Calculated properties

Task: estimate the PET-OMat-S (machine-learned potential) result for Nb4CN4 [I4/m].
Answer: elastic Debye temperature θD 581.4 K

Q: What does MACE-MPA-0 (machine-learned potential) give for ScAl2BiO6 [R3]?
A: The elastic Debye temperature θD is 557.1 K.

Q: What does DFT-PBEsol give for CoZnTe2 [P-3m1]?
A: The elastic Debye temperature θD is 244.9 K.

Q: What does PET-OMAD-S+D3(BJ) (machine-learned potential) give for Mg3Cd5S8 [Pm]?
A: The elastic Debye temperature θD is 232.0 K.

Q: What does DFT-PBE give for ordered Cd0.8Hg0.2S [I-4m2]?
A: The elastic Debye temperature θD is 205.5 K.

Q: What does PET-MAD-S 1.6 (machine-learned potential) give for W2S3O3 [Fmmm]?
A: The elastic Debye temperature θD is 409.7 K.

Task: estimate the PET-OMAD-S (machine-learned potential) result for TaNb [Pm-3m].
Answer: elastic Debye temperature θD 162.6 K
Experiment gives Nb0.5Ta0.5 (alloy, Im-3m) a Debye temperature of 261 K.

Q: What does PET-OMAD-S (machine-learned potential) give for Y2ScIn3AlGaN8 [Cm]?
A: The elastic Debye temperature θD is 534.8 K.

Q: What does rigid-ion Morse (force field) give for TiGe2SiO8 [Pmmn]?
A: The elastic Debye temperature θD is 843.9 K.

Q: What does MACE-MPA-0+D3(BJ) (machine-learned potential) give for KNaBiNbO6 [F-43m]?
A: The elastic Debye temperature θD is 514.6 K.

Task: estimate the MACE-MPA-0+D3(BJ) (machine-learned potential) result for Li4InGa3Se8 [R3m].
Answer: elastic Debye temperature θD 209.0 K

Q: What does SevenNet-0 (machine-learned potential) give for InAlO3 [Cm]?
A: The elastic Debye temperature θD is 379.4 K.

Task: estimate the DFT-PBEsol result for In2Ga3As5 [Cm].
Answer: elastic Debye temperature θD 286.7 K

Q: What does PET-MAD-S 1.6 (machine-learned potential) give for CsKNaScF6 [Pmmm]?
A: The elastic Debye temperature θD is 345.3 K.

Q: What does DFT-PBEsol give for ordered HgTe0.5S0.5 [P-4m2]?
A: The elastic Debye temperature θD is 133.1 K.

Q: What does DFT (LDA) give for ordered GeTe0.5Se0.5 [Pm]?
A: The elastic Debye temperature θD is 260.0 K.

Q: What does MACE-MPA-0 (machine-learned potential) give for YRe2SiB [Cmcm]?
A: The elastic Debye temperature θD is 320.7 K.

Q: What does PET-MAD-S 1.6 (machine-learned potential) give for Zr3NbB8 [P6/mmm]?
A: The elastic Debye temperature θD is 834.9 K.

Task: estimate the DFT-PBEsol result for TaNbN [P3m1].
Answer: elastic Debye temperature θD 459.8 K

Q: What does DFT-r2SCAN give for Al4CoRu3 [Im-3m]?
A: The elastic Debye temperature θD is 558.3 K.

Q: What does DFT-PBEsol give for BaSrZrTiO6 [F-43m]?
A: The elastic Debye temperature θD is 581.2 K.

Q: What does DFT-PBE give for In2Ga2P3As [Cmm2]?
A: The elastic Debye temperature θD is 324.5 K.

Q: What does DFT-PBE give for Ta2WCN2 [Amm2]?
A: The elastic Debye temperature θD is 527.0 K.

Task: estimate the MACE-MPA-0+D3(BJ) (machine-learned potential) result for GaP3O9 [Cc].
Answer: elastic Debye temperature θD 559.0 K

Task: estimate the PET-MAD-S 1.6 (machine-learned potential) result for TaMo3 [Fm-3m].
Answer: elastic Debye temperature θD 355.6 K

Task: estimate the SevenNet-l3i5 (machine-learned potential) result for Mg5ZnSi2O10 [C2/m].
Answer: elastic Debye temperature θD 666.5 K

Q: What does DFT (LDA) give for Ba2SrCaTi4O12 [I4/mmm]?
A: The elastic Debye temperature θD is 661.0 K.

Q: What does PET-OMat-S (machine-learned potential) give for YInScAlN4 [Cm]?
A: The elastic Debye temperature θD is 425.7 K.

Task: estimate the MACE-MPA-0 (machine-learned potential) result for PbGeO4 [Pmn21].
Answer: elastic Debye temperature θD 433.0 K

Q: What does MACE-MPA-0 (machine-learned potential) give for K4ZnAsP [R3m]?
A: The elastic Debye temperature θD is 189.9 K.

Q: What does SevenNet-0 (machine-learned potential) give for Hf4C3N [Pm-3m]?
A: The elastic Debye temperature θD is 478.9 K.

Task: estimate the PET-MAD-S 1.6 (machine-learned potential) result for Na3LiGa4S8 [P-4].
Answer: elastic Debye temperature θD 247.4 K